Simulation summary

Ti₂AuAg in Pmm2 by EAM (force field) (remark: without LO-TO splitting) → top zone-centre optical mode 233 cm^-1
CaIn2SiO6 in Cc, at 6 GPa by DFT (r2SCAN) (remark: doubtful) → hole effective mass (harmonic mean over directions) 2.204 m_e
Ta₅C₄N in R3̄m by hybrid DFT (HSE06) → near-Fermi-level density of states (DOS, window half-width ≈ 0.2 eV) 0.299 states/eV per atom
Na2InAlTe4 in I-4 by DFT-PBEsol → effective mass of electrons 0.21 m_e
Ba3SrGe2O6 in P-3m1, -1% biaxial strain in the (10-10) plane by hybrid DFT (HSE06) → unit-cell parameter c 6.936 Å, mass density 5.531 g cm⁻³, average nearest-neighbor distance ⟨d_NN⟩ 2.132 Å, smallest first-neighbour distance of oxygen 1.840 Å, distance from oxygen to the furthest atom in its first coordination sphere 1.841 Å, strain perpendicular to the (101̄0) plane 1.635 %
Fe3Au8 in C2/m, spins ferromagnetic by DFT (r2SCAN) → spin polarisation near the Fermi level -50.43 %, maximum site-projected spin moment 3.422 μ_B
Ba₂MnZn₂As₂O₂ in I4/mmm, spin-unpolarized by DFT (r2SCAN) → near-Fermi-level density of states (DOS, window half-width ≈ 0.4 eV) 0.529 states/eV per atom
Ru₂NiAl₃ in P4/mmm, uniaxial strain ε = -1.6% along [001] by AM05 → near-Fermi-level density of states (DOS, window half-width ≈ 0.2 eV) 0.587 states/eV per atom, energy difference ΔE with respect to the unstrained lattice 2.931 meV per atom, σ (uniaxial, tension positive) -4.291 GPa
InWN₃ in Pmc2₁, (001) biaxial strain, ε = +2% by r2SCANh → calculated smallest valence-to-conduction band gap at the same k-point 2.034 eV, median optical transition energy 4.663 eV
H₄MnAs₃NS₆ in R3, (0001) biaxial strain, ε = +1.5% by hybrid DFT (HSE06) → effective mass of electrons 0.92 m_e
PbNiC₂O₆ in R3̄m, 5 GPa by DFT (r2SCAN) → magnetization M 0.2 μB/atom
Ni₃AuC in Pm3̄m by DFT-PBEsol → near-Fermi-level density of states (DOS, window half-width ≈ 0.2 eV) 0.955 states/eV per atom, spin polarisation near the Fermi level 2.48 %, Hill shear modulus 64.11 GPa, Young's modulus (Voigt–Reuss–Hill average) 176.2 GPa, elastic stiffness coefficient c11 371.4 GPa, elastic stiffness coefficient c12 164.6 GPa
AgIn₂Bi in R3m by r2SCAN+D4 → near-Fermi-level density of states (DOS, window half-width ≈ 0.2 eV) 0.340 states/eV per atom, mean magnitude of the group velocity on the Fermi surface 10.48 10⁵ m/s
KScTe₂ in P6₃/mmc by mTASK → effective mass of electrons 0.70 m_e
Cs3AgH4 in Imm2 by DFT-PBEsol → V/N 24 Å3/atom
KAuCdS₂ in P2/c by r2SCANh → calculated band-gap energy 2.9 eV
Zr₆CN₅ in C2/m, uniaxial strain ε = -1% along [010] by SevenNet-0 (machine-learned potential) → energy difference ΔE with respect to the unstrained lattice 1.001 meV per atom, σ (uniaxial, tension positive) -2.591 GPa
HfSn₂SiO₈ in Pmmn by hybrid DFT (HSE06) → ΔH_f -2.4 eV per atom
VNi₃Si₂ in P6̄m2 by vdW-DF → near-Fermi-level density of states (DOS, window half-width ≈ 0.2 eV) 0.741 states/eV per atom
HfCuSiAs in P4/nmm, [001], [100] shear strain component = +0.75% by DFT (r2SCAN) → near-Fermi-level density of states (DOS, window half-width ≈ 0.2 eV) 0.158 states/eV per atom, energy difference ΔE with respect to the unstrained lattice 0.207 meV per atom, shearing stress (τ) 0.562 GPa
Sc₂Pt₁₁AuIn₂ in I4/mmm by DFT (r2SCAN) (remark: doubtful: it includes the strain energy of another functional's geometry) → ΔH_f -0.8 eV per atom
C₃I₃P₃ in R3̄c, 3 GPa by SOGGA → effective mass of electrons 0.52 m_e
BaAg₂ZnSb in Imm2 by DFT (r2SCAN) → ΔH_f -0.4 eV per atom
AgCu₃Bi₃ in I4mm by DFT (r2SCAN) → near-Fermi-level density of states (DOS, window half-width ≈ 0.2 eV) 0.380 states/eV per atom